Simulation summary

[PBEsol] Ba4ScSbTa2O12 in P4/mmm, +1% uniaxial strain along [110]: electronic DOS in a window of about ±0.4 eV centered on the Fermi energy = 0.128 states/eV per atom, E_strain = 1.177 meV atom⁻¹, tension-positive uniaxial stress = 2.574 GPa
[rev-vdW-DF2] Ga3B3N5As in P3m1, +1.5% biaxial strain in the (0001) plane: electronic DOS in a window of about ±0.4 eV centered on the Fermi energy = 0.124 states/eV per atom, E_strain = 5.695 meV atom⁻¹, average in-plane stress (tensile positive) = 6.104 GPa